Simulation summary

1. Ti2RhPtZn2 (space group P-6m2): HSE cell volume per atom 14.6 Å³ per atom